Computed values

Calculations on an O vacancy in amorphous InGaZnO4 of low density (5.53 g/cm³) (168-atom sample no. 4) with HSE06 (relaxed in HSE06) + transition-state theory with r²SCAN prefactors (remark: a learned potential made the glass; not checked against measurements; corrected for the glass's own relaxation) yield a log10 of the defect's diffusivity in cm²/s (charge +2, at 100 °C) of -18.3, a log10 of the defect's diffusivity in cm²/s (charge +2, at 200 °C) of -14.6, a log10 of the defect's diffusivity in cm²/s (charge +2, at 300 °C) of -12.2 and a log10 of the defect's diffusivity in cm²/s (charge +2, at 400 °C) of -10.5.